Simulation summary

When a silicon–carbon defect pair (Si(N)–C(N)) in β-silicon nitride in P6₃/m (charge +1, spin 1/2, on the N site with 3 Si at a mean 1.73 Å and the N site with 3 Si at a mean 1.73 Å, about C1 symmetry, nucleus: Si with 3 N at 1.69 to 1.70 Å and 1 Si at 2.32 Å, 2.32 Å from the atom with the most spin) is calculated with r2SCAN on HSE06 geometries (remark: this charge is never the stable one; the isotropic part lacks core polarization), the ²⁹Si isotropic hyperfine coupling constant is -103 MHz and the axial spin-dipolar term b of the ²⁹Si A-tensor (A∥ = a_iso + 2b) is -20.8 MHz. We ran a mean-field microkinetic model on optB88-vdW//rev-vdW-DF2 (worse than guessing on published processes) on thermal ALD of ZrSi2 on Si-terminated ZrSi2(021) (axes c < a < b) from Zr(CH3)2Cp2, then Si2Cl6, then H2 (doses: 10 Pa for 2 s then 100 Pa for 10 s then 100 Pa for 10 s, with 5 s purges) (remark: this model missed its lab check; the model has no sink for the precursor's carbon, so any that stays limits growth; no growth of ZrSi2, with solid SiC favoured; that may be false, as this functional puts deposition too far uphill; not yet steady) and found that its net Si atom uptake per ALD cycle at 300 °C is 0.00 atoms/nm² and its net Zr atom uptake per ALD cycle at 300 °C is -0.0053 atoms/nm². We ran vdW-DF2 on ZrCp(NMe2)3 adsorbed on bare θ-TaN(0001), ending in Ta (coverage 1.12 per nm², reacted: split into ZrC11H22N3 (on Ta) and H (on Ta), 4 Zr-C and 2 C-H bonds opened and 1 Zr-H bond formed) (remark: the same calculation in r2SCAN+rVV10 missed its lab check; the surface is metastable, as it has a lower form; other products may be lower) and found that its reaction energy for chemisorption from the gas, with reaction at the surface (negative = exothermic) is -3.83 eV. When an O atom (bonded to 2 In and 2 Zn; 2.80 Å from the defect) at an O vacancy with one H 3.5 Å away (charge -1; as H on metal; the missing O was bonded to 2 In and 1 Zn; the metals nearest to the vacant site are In at 1.6 Å, Zn at 1.7 Å, Zn at 1.8 Å, In at 3.6 Å and Zn at 4.0 Å) in amorphous In-Ga-Zn oxide (In:Ga:Zn = 2:1:2) is calculated with r²SCAN (remark: such values missed their lab check; a learned potential made the glass; metals trap two of the electrons, and in HSE06 such forms are almost never as stable as charge +1), the NQCC C_Q for ¹⁷O is -1.39 MHz and the EFG asymmetry parameter η is 0.39. When an N atom (bonded to 3 Si, and to Zr of the surface) of intact adsorbed trisilylamine on ZrO₂(1̄11) (monoclinic, hydroxylated, bridging OH at 4.5 nm⁻²) (θ = 0.75 nm⁻²) is calculated with PBEsol ΔSCF on r2SCAN+rVV10 geometries (remark: not checked against measurements), the N 1s chemical shift referenced to the nitrogen atom bonded to 3 Si in the free SiH₃(NSi₂H₆) molecule is -1.79 eV. We ran B2GP-PLYP-D3(BJ)//ωB97X-D3(BJ) on the gas-phase dissociative ionization e⁻ + CrO2(OH)(OiPr) → CrO2(OH)⁺ + OiPr + 2 e⁻ (remark: not checked against measurements) and found that its thermochemical onset at 0 K is 13.22 eV. We ran r²SCAN on a Ga atom (bonded to 4 O; 3.18 Å from the defect) at interstitial H (charge -1; as H on metal; nearest metals Ga at 1.7 Å, Ga at 1.8 Å, Ga at 2.6 Å, Ga at 2.9 Å and Ga at 3.2 Å) in amorphous-phase Ga₂O₃ (remark: not checked against measurements; a learned potential made the glass; usually not the lowest form at this charge; without the cell's charged background, about 0.2 eV higher per unit of positive charge; with the core hole its sign may differ) and found that its ΔEB(Ga 1s, initial state) with respect to the pristine-film Ga average is -0.05 eV and its initial-state contribution to the Ga 1s binding energy shift, referenced to the same atom with no defect present is 0.15 eV. When scission of surface-bound CNH₂ into surface-bound NH₂ and a carbon adatom on the Al/Co termination of CoAl(110) is calculated with rev-vdW-DF2 (remark: not checked against measurements), the ΔrE for separately adsorbed species is 0.24 eV. We ran HSE06 on r2SCAN+rVV10 geometries on cerium-doped ZrO₂ in the polar Pca2_1 phase, Ce on 6.25% of cation sites (epitaxial constraint: polar phase (001), biaxial strain +2%, orientation of lowest energy for this phase, 1 SQS, Zr₃₀Ce₂O₆₄) (remark: not checked against measurements) and found that its shift of the highest occupied level from its position in the polar Pca2_1 film, using anion alignment is -0.01 eV and its lowest unoccupied level relative to that of the polar Pca21 film, aligned at the anions is 0.05 eV. When wurtzite AlN doped with Hf (6.25% of cation sites), charge-compensated by cation vacancies (2.08% of cation sites) ((0001) film, -2% biaxial strain, Al₄₄Hf₃N₄₈ SQS cell, homogeneous polarization switching via the h-BN-like structure) is calculated with PBEsol (remark: not checked against measurements), the ferroelectric switching barrier is 461.2 meV per formula unit, the reaction energy of polarization switching, E_final − E_initial, without dopant rearrangement is 3.1 meV per formula unit and the Ps = ΔP/2 along the c axis is 137.2 μC/cm2. When a silver-for-cerium substitution in ceria (cerium dioxide) in Fm3̄m is calculated with r2SCAN with HSE06 band edges (remark: a further charge may be stable), the highest stable charge q is 4 e and the lowest value of q among the stable charge states is -3 e. We ran RPBE on Ta at the coincidence interface of W(001) with TiN(001) (one solute atom per 0.80 nm², matched at 8:9 surface cells, rotated by 45°, TiN strained by -0.2% and -0.2%) (remark: the same calculation in r2SCAN missed its lab check; an idealized interface, with no sites tried inside the TiN) and found that its solute-induced change in the work of separation per solute atom in the Rice-Wang model, solute on the TiN side after fracture (negative = embrittling) is 4.61 eV. When the gas-phase abstraction pathway from Ti(CH₃)Cl₃ + H to Ti(CH₂)Cl₃ + H₂ is calculated with ωB97X-D3(BJ), the R_C–H (reacting bond in reactant 1) is 1.10 Å, the MBO(C–H) for the reacting bond in the first reactant is 0.91, the Hirshfeld charge of Ti in the first reactant is 0.45 e and the Hirshfeld charge of C in the first reactant is -0.24 e. When aqueous-phase scission of the germanium–oxygen bond in Ge(OH)₃-OGe(OH)₃ (a molecular model for GeO₂) by the F⁻ ion (plus 2 explicit H2O, etchant conc. 1 M, proceeding associatively) is calculated with ωB97M-V/SMD//B3LYP-D4 (remark: this method missed its lab check), the electronic energy of the pre-reaction complex with respect to the separated reactants is -88.0 kJ/mol, the electronic energy of the first transition state (Ge-F bond formation) relative to the separated reactants is -73.6 kJ/mol, the electronic energy of the intermediate adduct with respect to the isolated reactants is -101.0 kJ/mol, the electronic energy of the germanium–oxygen bond cleavage transition state (TS2) referenced to the infinitely separated reactants is -40.4 kJ/mol and the electronic energy of the product complex relative to the isolated reactants is -92.7 kJ/mol. When Rh on Al's site at the 1/2⟨110⟩ 60° dislocation in Al in Fm-3m (Burgers vector 1/2⟨110⟩, line along ⟨110⟩, glide plane (111), one defect per 8.5 Å of line) is calculated with r2SCAN on PBEsol geometries (remark: this method missed its lab check), the segregation energy to the dislocation, sign chosen so that positive means attraction is 0.24 eV. When interstitial Ni in α-Al2O3 in R-3c (net spin 1 μB at charge -1 and 0 μB at charge -2) is calculated with r²SCAN (remark: one charge is never the lowest (negative U); such energies were too low in their lab check), the vertical absorption energy for exciting an electron from the defect at charge -2 to the conduction band is 2.93 eV and the classical (Franck-Condon) emission energy for radiative hole capture at charge -2 is 4.23 eV.